{"compound": "monoclinic AgCuTiTe3", "space_group": "C2/m, No. 12", "method": "HSE", "energy of formation [eV per atom]": -0.49}
{"compound": "tetragonal Sc3TaRu4", "space_group": "I4/mmm, No. 139", "method": "r²SCAN", "net moment [μB per atom]": 0.00}
{"compound": "antiperovskite Sc3SnC (310)", "method": "r²SCAN+rVV10", "work function [eV]": 3.20}
{"compound": "PtAl15W8O48", "space_group": "C2", "method": "HSE", "calculated band gap [eV]": 1.32}
{"compound": "Fe14GaAl", "space_group": "Cmmm", "method": "r²SCAN", "largest atomic moment [μB]": 2.85, "magnetisation [T]": 2.20, "size of the spin polarisation at Fermi level [%]": 38, "lead of parallel spins over the best other order [meV per magnetic atom]": 53}
{"compound": "monoclinic Sr6Si2O", "space_group": "P21/c, No. 14", "method": "r²SCAN", "energy of formation [eV per atom]": -0.91}
{"compound": "triclinic Pt7Sn8RuS8", "space_group": "P1, No. 1", "method": "r²SCAN", "net moment [μB per atom]": 0.00}
{"compound": "trigonal ZnGeTeO6 (11-20)", "space_group": "P-31c, No. 163", "method": "r²SCAN", "surface energy [J/m²]": 1.03}